DFT results

MoCl5 adsorbed on W(110)-(2×1)-O (0.5 ML, threefold hollow sites) (1.13 nm² cell) was studied in r²SCAN+rVV10, where its dipole moment change per cell upon adsorption (positive end outward = positive) equals -0.26 e Å, its work function change upon adsorption equals 0.39 eV, its ZPE correction to E_ads equals 0.01 eV and its adsorption entropy ΔS_ads at 250 °C and 1 bar, harmonic approximation equals -179 J/(mol K).

The reaction N-H* + Ru(PhEt)(Et-chd) → N-Ru(PhEt)(Et-chd·H)* (Ru(PhEt)(Et-chd) = (1-ethyl-1,4-cyclohexadiene)(ethylbenzene)ruthenium) on amorphous Si2N2O (1.7 NH2/nm², 3.4 OH/nm², 3.4 NH/nm²) (1.18 nm² cell) was studied in ωB97M-V//r²SCAN+rVV10 (remark: not checked against measurements; its edge-sharing tetrahedra may be unusually reactive; one patch of a glass that a learned potential made; the slab has a lower form), where its reaction energy to the adsorbed products, relative to the separated reactants equals 0.14 eV.

HfCl4 adsorbed on a full inhibitor layer of benzoic acid (bound by PhCOOH + OH* → C7H5O2* + H2O; 3.4 per nm²) on a-SiO2 (4.1 OH/nm²) (1.45 nm² cell) was studied in optB88-vdW//r²SCAN+rVV10 (remark: not checked against measurements; one patch of a glass that a learned potential made; the slab has a lower form), where its E_ads of the molecule (negative = bound) equals -1.05 eV.

The reaction [C6H6N]* + Ir(MeCp)(chd) → MeCp* + [C6H6N]Ir(chd) (Ir(MeCp)(chd) = (1,3-cyclohexadiene)(methylcyclopentadienyl)iridium) at a full inhibitor layer of aniline (bound by aniline → C6H6N* + ½ H2; 5.4 per nm²), less one molecule per cell, on bare Cu(111) (1.48 nm² cell, gas at 10 Pa) was studied in transition-state theory on optB88-vdW//r²SCAN+rVV10 (remark: not checked against measurements; with estimated vibrations), where its Arrhenius activation energy for product desorption into the gas phase at 250 °C equals 1.55 eV and its log10 of the first-order rate constant for desorption of the gaseous product in s⁻¹ at 250 °C equals 1.9.

Within r²SCAN+rVV10, the reaction O-H* + Hf(NMe2)4 → O-Hf(NMe2)3* + HNMe2 (with further changes of bonds; Hf(NMe2)4 = tetrakis(dimethylamido)hafnium) on GaN(0001) surface terminated by OH on three quarters of the top Ga and by H2O on the remaining quarter (1.05 nm² cell) (remark: not checked against measurements; the polar slab has an unscreened field; the slab has a lower form) is found to have a net reaction energy with reactants and products at infinite separation and the surface annealed of -4.30 eV.

The reaction OH* + Hhfac → hfac* + H2O (Hhfac = hexafluoroacetylacetone (enol)) on a-HfO2 (6.7 OH/nm²) (1.19 nm² cell, gas at 10 Pa) was studied in transition-state theory on HSE06-D3(BJ)//r²SCAN+rVV10 (remark: r2SCAN+rVV10 missed its lab check on sticking probabilities; one patch of a glass that a learned potential made; other bonds change too), where its log₁₀ of the net reaction rate per surface site (s⁻¹) at 250 °C, side reactions ignored equals 4.1, its log₁₀ of the net reaction rate per surface site (s⁻¹) at 350 °C, side reactions ignored equals 3.9 and its log₁₀ of the net reaction rate per surface site (s⁻¹) at 450 °C, side reactions ignored equals 3.7.

The reaction Mo(CO)6 → Mo(CO)5* + CO* at a full inhibitor layer of C6H6 (bound by C6H6 → C6H5* + ½ H2; 2.6 per nm²) on clean molybdenum (110) surface (1.54 nm² cell, gas at 10 Pa) was studied in transition-state theory on rev-vdW-DF2//r²SCAN+rVV10 (remark: not checked against measurements; from a constrained structure, not a true saddle; the inhibitors move aside, over an unknown barrier; the rate leaves out the wait in a deeper state, so may be far too fast; the top is only an upper limit; the top may be a constrained point on the way into the layer; with estimated vibrations), where its log10 of the rate constant from the adsorbed state in s⁻¹ at 250 °C equals 2.5.

Within transition-state theory on r²SCAN+rVV10, (cyclopentadienyl)tris(dimethylamido)hafnium adsorbed on a full inhibitor layer of octylphosphonic acid (bound by OctPO3H2 + NH2* → PC8H18O3* + NH3; 4.3 per nm²), less one molecule per cell, on amorphous Si3N4 film surface with NH2 and NH site densities of 4.3 and 4.3 nm⁻², respectively (1.16 nm² cell) (remark: not checked against measurements; one patch of a glass that a learned potential made; the reference layer relaxed to a lower form; the slab has a lower form; with estimated vibrations) is found to have a base-10 logarithm of the rate constant for desorption of the intact molecule in s⁻¹ at 150 °C of 11.7.

Within transition-state theory on r²SCAN+rVV10, tetrakis(ethylmethylamido)hafnium adsorbed on TiN(111) with NH adsorbed at full coverage in the would-be N positions of the next layer (1.47 nm² cell, gas at 10 Pa) (remark: not checked against measurements) is found to have a log10(θ) at adsorption-desorption equilibrium for the intact molecule, 250 °C, reactions ignored of -7.0.

Within transition-state theory on rev-vdW-DF2//r²SCAN+rVV10, the reaction Ge-H* + SnCl4 → Ge-SnCl3* + HCl on Ge(100)-(2×1):H with one H per dimer atom (1.28 nm² cell, gas at 10 Pa) (remark: this method missed its lab check on sticking probabilities; an approximate top, which may be no true saddle) is found to have a log₁₀ of the net reaction rate per surface site (s⁻¹) at 150 °C, side reactions ignored of -6.5, a log₁₀ of the net reaction rate per surface site (s⁻¹) at 250 °C, side reactions ignored of -5.1, a log₁₀ of the net reaction rate per surface site (s⁻¹) at 350 °C, side reactions ignored of -4.1 and a log₁₀ of the net reaction rate per surface site (s⁻¹) at 450 °C, side reactions ignored of -3.4.

H2O adsorbed on a full inhibitor layer of ethanol (bound by EtOH → C2H5O* + ½ H2; 4.2 per nm²) on clean platinum (111) surface (1.67 nm² cell) was studied in r²SCAN+rVV10, where its dipole moment change per cell upon adsorption (positive end outward = positive) equals -0.08 e Å, its work function change upon adsorption equals 0.09 eV, its ZPE correction to E_ads equals 0.09 eV and its adsorption entropy ΔS_ads at 250 °C and 1 bar, harmonic approximation equals -147 J/(mol K).

Within r²SCAN+rVV10, tricarbonyl(2,3-dimethylbutadiene)ruthenium adsorbed on (2×2)-O/Ru(0001) with 1/4 ML of O at hcp sites (1.01 nm² cell) is found to have an interatomic distance of the closest molecule–surface ruthenium–ruthenium pair of 2.72 Å.

The reaction RuH(chd)(CO)2* + H2 → RuH2(CO)2(chd·H)* on Si(100)-(2×1), with one H on each dimer atom, carrying the product of Ru(chd)(CO)3 → Ru(chd)(CO)2* + CO (1.18 nm² cell, gas at 10 Pa) was studied in transition-state theory on r²SCAN+rVV10 (remark: not checked against measurements; a higher saddle may lie on the way; a lower path may exist; other bonds change too), where its base-10 logarithm of the Arrhenius A factor for reaction from the adsorbed precursor state in s⁻¹ at 250 °C equals 9.8.

The reaction MoO2Cl2 → MoO2Cl* + Cl* at a full inhibitor layer of (dimethylamino)trimethylsilane (bound by SiMe3(NMe2) + H* → SiC3H9* + C2H7N; 2.8 per nm²) on hydroxylated wurtzite ZnO(0001), with 5.6 bridging OH per nm² (1.44 nm² cell, gas at 10 Pa) was studied in transition-state theory on r²SCAN+rVV10 (remark: not checked against measurements; a product has no bond to the surface, and might desorb; a surface atom is drawn up, over an unknown barrier; from a constrained structure, not a true saddle; the polar slab has an unscreened field; the top may be a constrained point on the way into the layer; with estimated vibrations), where its log10(k_−1/s⁻¹) for the reverse step at 400 °C equals 5.5.

Within transition-state theory on ωB97M-V//r²SCAN+rVV10, the reaction C8H11O3Si* + H* → C8H12O3Si at a full inhibitor layer of trimethoxy(phenyl)silane (bound by SiPh(OMe)3 + H* → SiC8H11O2* + CH4O; 1.8 per nm²) on a-Al2O3 (7.2 OH/nm²) (1.11 nm² cell) (remark: r2SCAN+rVV10 missed its lab check on layers' densities and losses; one patch of a glass that a learned potential made; the slab has a lower form) is found to have an Arrhenius parameter Ea for the forward rate constant at 250 °C of 0.62 eV, a log10(kf/s⁻¹) at 250 °C of 7.0, a log10(k_−1/s⁻¹) for the reverse step at 250 °C of 12.5, an Arrhenius activation energy for product desorption into the gas phase at 250 °C of 1.37 eV and a log10 of the first-order rate constant for desorption of the gaseous product in s⁻¹ at 250 °C of 7.0.

The reaction O-H* + Ru(EtCp)2 → O-Ru(EtCp)* + EtCpH (Ru(EtCp)2 = bis(ethylcyclopentadienyl)ruthenium) at a full inhibitor layer of acetylacetone (enol) (bound by Hacac + OH* → C5H7O2* + H2O; 2.5 per nm²) on disordered RuO2 layer on Ru(0001), with 3.8 OH per nm² (a model of ruthenium's native oxide) (1.57 nm² cell) was studied in r²SCAN+rVV10 (remark: not checked against measurements; one patch of a glass that a learned potential made), where its ETS − E(separated reactants) equals 2.39 eV, its activation energy from the adsorbed state equals 3.75 eV, its inhibitor-induced shift in transition-state energy (inhibited minus uninhibited surface, each at its best site) equals 2.11 eV, its reaction energy to the adsorbed products, relative to the separated reactants equals 1.86 eV and its reaction energy from the separated reactants to the separated products equals 1.21 eV.

The reaction [C4H9S]* + Hf(NMe2)4 → NMe2* + [C4H9S]Hf(NMe2)3 (Hf(NMe2)4 = tetrakis(dimethylamido)hafnium) at a full inhibitor layer of butanethiol (bound by BuSH + OH* → C4H9S* + H2O; 5.8 per nm²) on hydroxylated hexagonal La2O3(0001), with 10.0 OH per nm² (1.20 nm² cell) was studied in optB88-vdW//r²SCAN+rVV10 (remark: not checked against measurements; from a constrained structure, not a true saddle; the slab has a lower form; the surface has many forms, and lower ones may exist), where its ETS − E(separated reactants) equals 9.16 eV and its activation energy from the adsorbed state equals 10.02 eV.

Within optB88-vdW//r²SCAN+rVV10, the reaction RuCp2 → Ru(C5H5)* + C5H5* (RuCp2 = bis(cyclopentadienyl)ruthenium) on a-InGaZnO4 (6.9 OH/nm²) (1.16 nm² cell) (remark: not checked against measurements; one patch of a glass that a learned potential made; other bonds change too; the slab has a lower form) is found to have a reaction energy to the adsorbed products, relative to the separated reactants of 0.94 eV.

Within transition-state theory on r²SCAN+rVV10, the reaction MoCl5 → MoCl4* + Cl* at a full inhibitor layer of aniline (bound by aniline + OH* → C6H6N* + H2O; 3.9 per nm²) on a-Ta2O5 (4.7 OH/nm²) (1.27 nm² cell, gas at 10 Pa) (remark: not checked against measurements; from a constrained structure, not a true saddle; its electronic state is in doubt; one patch of a glass that a learned potential made; the adsorbed precursor is ionized, so this holds only at about one per cell; the constraint may raise the top; the slab has a lower form; with estimated vibrations) is found to have a base-10 logarithm of the Arrhenius A factor for reaction from the adsorbed precursor state in s⁻¹ at 400 °C of 12.5.

Within transition-state theory on r²SCAN+rVV10 (no better than guessing on published processes), the initial uptake of (2,4-dimethylpentadienyl)(ethylcyclopentadienyl)ruthenium with no inhibitor on clean Pt(111) surface versus an a-SiO2 surface with 4.1 OH groups per nm² (precursor at 10 Pa) (remark: this method missed its lab check on sticking probabilities; first steps on ideal surfaces, not a film's selectivity; one patch of a glass that a learned potential made; the slab has a lower form; this approach missed its lab check on selectivity; uptake on Pt(111) may be too high; uptake on SiO2 is rough) is found to have a log10 uptake rate on Pt(111) minus log10 uptake rate on SiO2 at 250 °C of 7.1 and a log10 uptake rate on Pt(111) minus log10 uptake rate on SiO2 at 350 °C of 5.8.

The reaction Mo(NMe2)3* + H2 → MoH(NMe2)2* + HNMe2 on wurtzite CoO(0001) with 5.7 bridging OH per nm² (a model of cobalt's native oxide), carrying the product of O-H* + Mo(NMe2)4 → O-Mo(NMe2)3* + HNMe2 (1.40 nm² cell) was studied in optB88-vdW//r²SCAN+rVV10 (remark: not checked against measurements; a higher saddle may lie on the way; the precursor's own reaction is doubtful; the reference surface relaxed to a lower form; this method nearly closes the oxide's gap), where its activation energy from the adsorbed state equals 0.64 eV and its ETS − E(separated reactants) equals 0.53 eV.

The reaction HfCl4 → HfCl3* + Cl* at a full inhibitor layer of aniline (bound by aniline → C6H6N* + ½ H2; 3.9 per nm²) on bare cubic TaN(100), distorted (1.54 nm² cell, gas at 10 Pa) was studied in transition-state theory on r²SCAN+rVV10 (remark: not checked against measurements; from a constrained structure, not a true saddle; its electronic state is in doubt; the ideal slab's distortion is peculiar to this cell; the top may be a constrained point on the way into the layer; with estimated vibrations), where its base-10 logarithm of the Arrhenius A factor for reaction from the adsorbed precursor state in s⁻¹ at 250 °C equals 13.1.

The reaction WCl4* + H2 → WHCl3* + HCl on Cu2O(100) bearing 5.6 bridging OH per nm², as a model of copper's native oxide, with the product of WCl5 reacting at O-H* to give O-WCl4* and HCl (1.43 nm² cell, gas at 10 Pa) was studied in transition-state theory on rev-vdW-DF2//r²SCAN+rVV10 (remark: not checked against measurements), where its Arrhenius activation energy of the reaction from the adsorbed state at 250 °C equals 1.15 eV, its log10 of the rate constant from the adsorbed state in s⁻¹ at 250 °C equals 2.1, its log10(k_−1/s⁻¹) for the reverse step at 250 °C equals 9.5, its Arrhenius activation energy for product desorption into the gas phase at 250 °C equals 0.32 eV, its log10 of the first-order rate constant for desorption of the gaseous product in s⁻¹ at 250 °C equals 11.7 and its log10 of the probability of reaction per gas-surface collision at 250 °C equals -14.1.